Computed values

Task: estimate the r²SCAN result for Gd3As2Te (P-3m1).
Answer: enthalpy of formation -1.75 eV per atom

Task: estimate the r2SCAN+U result for Mg3VO4 (P2/c).
Answer: magnetization M 0.00 μB per atom

Q: What does r²SCAN give for Sc3Al5O12 (Ia-3d)?
A: The shear modulus of elasticity is 112 GPa and the tensile modulus is 282 GPa.

Task: estimate the HSE result for orthorhombic LaYO3.
Answer: calculated band gap Eg 6.34 eV